Computed values

We ran DFT (PBEsol) on S substituting for F (2-fold site) in LiTl4F5 (space group I4/m) (1 in 15) and found that its unit cell dimension a is 9.115 Å, its c is 4.324 Å, its doped-site bond distance d_avg, averaged over the 2 nearest neighbours is 2.426 Å and its relative change in mean atomic volume is 1.471 %.
We ran DFT (r2SCAN) on vanadium incorporated on the Ti sublattice in Ti2ZnN MAX phase (1 in 16) and found that its unit cell dimension a is 2.995 Å, its c is 13.28 Å, its doped-site bond distance d_avg, averaged over the 3 nearest neighbours is 2.012 Å and its relative change in mean atomic volume is -0.856 %.
We ran r2SCAN-L on the point defect V_Bi^{×} (site 2 of 2) in ZrPd12Bi3 (space group #123) (32-atom cell) and found that its electronic density of states near the Fermi level (within about 0.4 eV) is 0.493 states/eV per atom.
When a neutral S vacancy (site 2 of 3) in Hg2Zn2S3Se (space group Pm) (32-atom cell, from the pure elements) is calculated with DFT (r2SCAN), the E_f is 2.17 eV.
When the point defect In_Sn (next to 6 S) in ZrSnS2Te2 (space group #156) (1 in 8) is calculated with r2SCAN+rVV10, the electronic density of states near the Fermi level (within about 0.4 eV) is 0.270 states/eV per atom.
We ran DFT (PBEsol) on the point defect V_Si^{×} (site 5 of 7) in ordered Si3.5Ge1.5C2 (space group #1) (28-atom cell, from the pure elements) and found that its E_f is 0.75 eV.
We ran hybrid DFT (HSE06) on MgLaRu (space group #157) and found that its electronic density of states near the Fermi level (within about 0.4 eV) is 0.448 states/eV per atom.
When Fe3Co(100) surface (space group #129) (8.4 Å film) is calculated with hybrid DFT (HSE06) (remark: doubtful: it includes the strain energy of another functional's geometry), the surface energy per unit area is 2.30 J/m².
When Zr2Ta2MoC5 (space group #12) is calculated with DFT (PBEsol), the unit cell dimension a is 5.515 Å, the b lattice parameter is 3.184 Å and the c is 13.09 Å.
When BiSb3Te6 (space group P21/m) is calculated with DFT (PBEsol), the closest atom–atom distance is 2.848 Å.
We ran DFT (PBEsol) on the (010) surface of RbBr2Cl (space group Cm) (10.2 Å film) and found that its E_vac − E_CBM is 4.36 eV.
We ran DFT (PBEsol) on Ta substituting for Zr in ZrPdNiSn (space group F-43m) (1 in 8) and found that its electronic density of states near the Fermi level (within about 0.4 eV) is 0.489 states/eV per atom.
We ran MS0 on the point defect Ti_Hf (8-fold site) in Hf5Ge3 (space group #193) (5% Ti) and found that its electronic density of states near the Fermi level (within about 0.4 eV) is 0.479 states/eV per atom.
We ran PET-OMat-S (machine-learned potential) on Ba2NiP (space group #160) and found that its elastic stiffness constant C11 is 51.52 GPa, its elastic stiffness constant C12 is 9.38 GPa, its elastic stiffness constant C13 is -0.14 GPa, its elastic stiffness constant C33 is -0.02 GPa and its elastic stiffness constant C44 is -0.04 GPa.
When the (11-20) surface of alpha-MoB2 (space group P6/mmm) (7.5 Å film) is calculated with optB86b-vdW (remark: doubtful: it includes the strain energy of another functional's geometry), the surface energy per unit area is 2.65 J/m².
We ran DFT (PBEsol) on Ca2LaInS4 (space group #10) and found that its cell volume per atom is 24.5 A^3/atom.